Formula & Space group & System & Theory & Remark & Result \\
\hline
CuAl2 & I4/mcm & free-standing 1.84 nm thick (110) film, 17 atomic layers, both faces Al-terminated and cut 1.35 Å above the next Al layer, with 4.9 N atoms/nm² adsorbed in an ordered layer on the top face, 300 K, current along [001] & r²SCAN & not checked against measurements & ballistic Landauer conductance per unit width at μ − E$_{F}$ = -0.2 eV 14.8 G₀/nm; ballistic Landauer conductance per unit width at μ − E$_{F}$ = -0.1 eV 14.4 G₀/nm; ballistic Landauer conductance per unit width at μ − E$_{F}$ = +0.1 eV 14.5 G₀/nm; ballistic Landauer conductance per unit width at μ − E$_{F}$ = +0.2 eV 14.2 G₀/nm \\
cubic Ir & Fm-3m & free-standing 4.04 nm thick (100) film, [011] transport, 21 ML slab, 300 K & PBEsol + non-self-consistent spin-orbit coupling on rescaled r2SCAN geometries & not checked against measurements; a lower magnetic state may have been missed & ballistic Landauer conductance per unit width at μ − E$_{F}$ = -0.2 eV 77.1 G₀/nm; ballistic Landauer conductance per unit width at μ − E$_{F}$ = -0.1 eV 78.2 G₀/nm; ballistic Landauer conductance per unit width at μ − E$_{F}$ = +0.1 eV 80.1 G₀/nm; ballistic Landauer conductance per unit width at μ − E$_{F}$ = +0.2 eV 80.2 G₀/nm \\
NiAl & Pm-3m & free-standing 0.74 nm thick (111) film, 9 atomic layers, both faces Al-terminated, 300 K, current along [10-1] & RPBE on rescaled r2SCAN geometries & not checked against measurements & ballistic Landauer conductance per unit width at μ − E$_{F}$ = -0.2 eV 9.20 G₀/nm; ballistic Landauer conductance per unit width at μ − E$_{F}$ = -0.1 eV 9.14 G₀/nm; ballistic Landauer conductance per unit width at μ − E$_{F}$ = +0.1 eV 9.60 G₀/nm; ballistic Landauer conductance per unit width at μ − E$_{F}$ = +0.2 eV 8.83 G₀/nm \\
cubic Rh & Fm-3m & free-standing 0.19 nm thick (100) film, 1 atom thick, at 300 K, current in the [001] direction & RPBE on rescaled r2SCAN geometries & not checked against measurements & ballistic Landauer conductance per unit width at μ − E$_{F}$ = -0.2 eV 7.66 G₀/nm; ballistic Landauer conductance per unit width at μ − E$_{F}$ = -0.1 eV 7.36 G₀/nm; ballistic Landauer conductance per unit width at μ − E$_{F}$ = +0.1 eV 6.70 G₀/nm; ballistic Landauer conductance per unit width at μ − E$_{F}$ = +0.2 eV 6.26 G₀/nm \\
tetragonal Si$_{2}$W & I4/mmm & free-standing 0.39 nm thick (001) film, 3 atomic planes, Si termination top and bottom, bulk-truncated d$_{12}$(Si–W) = 1.29 Å, 300 K, I ∥ [110] & PBEsol on rescaled r2SCAN geometries & not checked against measurements; a lower magnetic state may have been missed & ballistic Landauer conductance per unit width at μ − E$_{F}$ = -0.2 eV 6.58 G₀/nm; ballistic Landauer conductance per unit width at μ − E$_{F}$ = -0.1 eV 7.96 G₀/nm; ballistic Landauer conductance per unit width at μ − E$_{F}$ = +0.1 eV 7.12 G₀/nm; ballistic Landauer conductance per unit width at μ − E$_{F}$ = +0.2 eV 7.26 G₀/nm \\
cubic AlRh & Pm-3m & free-standing 1.89 nm thick (110) film, [001] transport, 9 ML slab, 300 K & RPBE on rescaled r2SCAN geometries & not checked against measurements & ballistic Landauer conductance per unit width at μ − E$_{F}$ = -0.2 eV 11.7 G₀/nm; ballistic Landauer conductance per unit width at μ − E$_{F}$ = -0.1 eV 12.5 G₀/nm; ballistic Landauer conductance per unit width at μ − E$_{F}$ = +0.1 eV 13.5 G₀/nm; ballistic Landauer conductance per unit width at μ − E$_{F}$ = +0.2 eV 14.1 G₀/nm \\
hexagonal CW & P-6m2 & free-standing 0.76 nm thick (10-10) film, [1-210] transport at 300 K, 6 atomic planes, top and bottom surfaces differ, upper one terminated by C & r²SCAN & not checked against measurements; a lower magnetic state may have been missed; magnetic here, unlike the bulk, perhaps spuriously; functionals differ widely on its moments & width-normalized ballistic conductance 10.2 G₀/nm; ballistic conductance per unit area 1.04 ×10¹⁵ S/m²; specific ballistic conductance (G/A) divided by its bulk value 3.94; conductivity relative to bulk at the same constant relaxation time 3.91; ratio of majority-spin to total ballistic conductance 43 % \\
tetragonal AsNb & I4$_{1}$md & free-standing 1.18 nm thick (001) film, 8 atomic planes, different top and bottom terminations (top: Nb), 300 K, current flow in the better-conducting in-plane ⟨100⟩ direction & PBEsol on rescaled r2SCAN geometries & not checked against measurements & ballistic Landauer conductance per unit width at μ − E$_{F}$ = -0.2 eV 7.70 G₀/nm; ballistic Landauer conductance per unit width at μ − E$_{F}$ = -0.1 eV 6.91 G₀/nm; ballistic Landauer conductance per unit width at μ − E$_{F}$ = +0.1 eV 5.32 G₀/nm; ballistic Landauer conductance per unit width at μ − E$_{F}$ = +0.2 eV 4.68 G₀/nm \\
cubic CoSi$_{2}$ & Fm-3m & free-standing 0.61 nm thick (111) film, conduction along [10-1] at 300 K, slab of 6 atomic layers cleaved to leave Si 0.77 Å above the underlying Co plane on each face, ordered array of 8.2 N adatoms per nm² on the upper face & PBEsol on rescaled r2SCAN geometries & not checked against measurements & ballistic Landauer conductance per unit width at μ − E$_{F}$ = -0.2 eV 6.00 G₀/nm; ballistic Landauer conductance per unit width at μ − E$_{F}$ = -0.1 eV 5.51 G₀/nm; ballistic Landauer conductance per unit width at μ − E$_{F}$ = +0.1 eV 4.58 G₀/nm; ballistic Landauer conductance per unit width at μ − E$_{F}$ = +0.2 eV 3.95 G₀/nm \\
cubic Ta & Im-3m & free-standing 1.15 nm thick (111) film, [10-1] transport, 12 ML slab, 300 K & RPBE on rescaled r2SCAN geometries & not checked against measurements; functionals differ widely on its moments & width-normalized ballistic conductance 8.27 G₀/nm; ballistic conductance per unit area 0.554 ×10¹⁵ S/m²; specific ballistic conductance (G/A) divided by its bulk value 0.329; conductivity relative to bulk at the same constant relaxation time 0.121 \\
Mo & Im-3m & free-standing 0.73 nm thick (111) film, 8 atomic layers, with 5.8 H atoms/nm² adsorbed in an ordered layer on the top face, 300 K, current along [10-1] & PBEsol on rescaled r2SCAN geometries & not checked against measurements & ballistic Landauer conductance per unit width at μ − E$_{F}$ = -0.2 eV 5.94 G₀/nm; ballistic Landauer conductance per unit width at μ − E$_{F}$ = -0.1 eV 5.50 G₀/nm; ballistic Landauer conductance per unit width at μ − E$_{F}$ = +0.1 eV 5.02 G₀/nm; ballistic Landauer conductance per unit width at μ − E$_{F}$ = +0.2 eV 4.51 G₀/nm \\
cubic W & Im-3m & free-standing 0.67 nm thick (110) film, 3-atomic-layer slab, ordered N adsorption on the top side at a coverage of 7 × 10¹⁴ atoms/cm², conduction along [1-1-1] at 300 K & RPBE on rescaled r2SCAN geometries & not checked against measurements & ballistic Landauer conductance per unit width at μ − E$_{F}$ = -0.2 eV 7.92 G₀/nm; ballistic Landauer conductance per unit width at μ − E$_{F}$ = -0.1 eV 8.21 G₀/nm; ballistic Landauer conductance per unit width at μ − E$_{F}$ = +0.1 eV 6.95 G₀/nm; ballistic Landauer conductance per unit width at μ − E$_{F}$ = +0.2 eV 6.51 G₀/nm \\